Computed values

At the r2SCAN level, lithium metatitanate (space group C2/m, No. 12) shows a Fröhlich electron–LO-phonon coupling constant α for the conduction band of 3.23, a large electron polaron binding energy of 302.4 meV, a clamped-ion dielectric constant ε_∞ for polaron modeling of 4.38, a static dielectric constant used in the polaron calculation of 29.8 and a mean LO-phonon energy E_LO of 90 meV.

According to r2SCAN, YAlWO6 (space group P312, No. 149) has a Fröhlich electron–LO-phonon coupling constant α for the conduction band of 3.15, a large electron polaron binding energy of 240.1 meV, a Fröhlich α_h of 4.49, a large-polaron binding energy E_p (holes) of 356.4 meV, a clamped-ion dielectric constant ε_∞ for polaron modeling of 4.17 and a static dielectric constant used in the polaron calculation of 22.6.